Calculated properties

MgCdTe2 in I-42d, V on Mg's site, in the growth that favours it most | r2SCAN+rVV10 with HSE06 band edges | E_f(q = +3, E_F = E_VBM) 0.87 eV | E_f(q = +2, E_F = E_VBM) 0.27 eV | E_f(q = +1, E_F = E_VBM) 0.00 eV | E_f(q = 0, E_F = E_VBM) 1.13 eV | E_f(q = -1, E_F = E_VBM) 3.71 eV
Cu1 S1 Sc1 Se2 Sr1 in Cmcm, S monovacancy | r2SCAN with HSE06 band edges (remark: further charges may be stable) | emission linewidth at 300 K for hole capture by the +1 charge state 0.35 eV
Ba2 Sb2 Sr1(100) surface in P2_1/c, terminated by Sr over Sb, from the bulk band edges | HSE06 | ionisation energy 3.77 eV
Cu7 La1 O12(100) surface in Im-3, terminated by a half-occupied layer of O over LaCu3O4, from the bulk band edges | r²SCAN | electron affinity (EA) 5.58 eV
La2 O2 Te1 in I4/mmm, Te monovacancy, Δμ at the growth limit of lowest defect ΔH_f | r2SCAN with HSE06 band edges (remark: further charges may be stable) | defect formation energy with E_F halfway between the VBM and CBM -0.95 eV
As2 Fe1 In1 O8(101) surface in I-4m2, terminated by In over 2 O and, on the other side, terminated by Fe over 2 O | r2SCAN+U | mean specific surface energy 0.73 J/m² | height of occupied surface states above the valence-band maximum (VBM) 1.28 eV | average of the principal surface stresses (mean of both faces, tension positive) 1.4 N/m
Mn3ZnC in Pm-3m, (110) surface, ending in 2 Mn over MnZnC and, on the other side, ending in MnZnC over 2 Mn | r²SCAN | mean specific surface energy 2.08 J/m² | average of the principal surface stresses (mean of both faces, tension positive) 1.4 N/m
Cl5 O2 U2 in Cmmm | r²SCAN | U–O nearest-neighbor distance 2.05 angstrom | U–Cl nearest-neighbor distance 2.73 angstrom
o-Fe3B(010) surface, terminated by Fe over FeB | r²SCAN | sphere-integrated magnetic moment of the topmost iron atoms 2.73 μ_B
Ge2 W1 in Pnma, dilute As impurity | r²SCAN (remark: it replaces Ge; with a chemical potential of 0.0 eV for the replaced atom) | heat of solution with respect to the pure elemental solute 0.12 eV
Mn1 P4(001) surface in Cc, terminated by P over P and Mn, from the bulk band edges | r²SCAN | ionisation energy 5.32 eV
Ca2 O8 Se3 in P-1, S incorporated on the O sublattice, Wyckoff position 2i (0.25, 0.07, 0.96), at the chemical potential limit that most favours the defect | r2SCAN with HSE06 band edges (remark: further charges may be stable) | defect formation energy with E_F halfway between the VBM and CBM 4.26 eV